First-principles data

Crystal & System & Functional & Remark & Bader charge of the reacting Co atom at the transition state [e] & Bader charge of the reacting W atom at the transition state [e] & Bader charge of the reacting C atom at the transition state [e] \\
\hline
Co(0001) clean surface & reaction W(CO)5* → W(CO)4* + CO* (further dissociation; following W(CO)6 → W(CO)5* + CO*; the grafted W is bonded to three Co of the surface), 0.84 nm² surface cell & r2SCAN+rVV10 & the saddle may be that of another motion & -0.02 & 1.40 & 0.64 \\